Calculated properties

Calculations on the reaction Hf(NMe2)4 → HfC8H24N4(H)* (in which the surface's O-H bond parts, with what it took from the surface in brackets; Hf(NMe2)4 = tetrakis(dimethylamido)hafnium) at a full inhibitor layer of (dimethylamino)dimethyl(3,3,3-trifluoropropyl)silane (bound by SiMe2(C2H4CF3)(NMe2) + H* → SiC5H10F3* + C2H7N; 1.7 per nm²), less one molecule per cell, on amorphous HfO2 with 6.7 OH per nm² (1.19 nm² cell) with r2SCAN+rVV10 (remark: one patch of a glass that a learned potential made) yield a Bader charge of the reacting O atom at the transition state of -1.31 e, a Bader charge of the reacting H atom at the transition state of 0.56 e and a Bader charge of the reacting N atom at the transition state of -1.24 e.

With r2SCAN+rVV10, we obtain for the reaction O-H* + Y(MeCp)3 → O-Y(MeCp)2* + MeCpH (Y(MeCp)3 = tris(methylcyclopentadienyl)yttrium) at a full inhibitor layer of (dimethylamino)trimethylsilane (bound by SiMe3(NMe2) + H* → SiC3H9* + C2H7N; 2.8 per nm²) on amorphous SiO$_{2}$ with 4.1 OH per 100 Å² of surface (1.45 nm² cell) (remark: a spectator ligand has slipped on or left its metal; one patch of a glass that a learned potential made; the slab has a lower form) a Bader charge of the reacting O atom at the transition state of -1.51 e, a Bader charge of the reacting H atom at the transition state of 0.40 e, a Bader charge of the reacting Y atom at the transition state of 2.04 e and a Bader charge of the reacting C atom at the transition state of -0.27 e.